DFT results

[GW (G₀W₀@r²SCAN)] K2NaAlF6 (space group Fm-3m), start: r²SCAN: calculated energy band gap = 12.35 eV
[HSE06] AlK2NaP2 (space group Ibam): calculated energy band gap = 2.45 eV
[HSE06] Cl7TlY2 (space group Cm): calculated energy band gap = 5.22 eV
[r2SCAN] AgAl3Te5 (space group C2): calculated energy band gap = 2.12 eV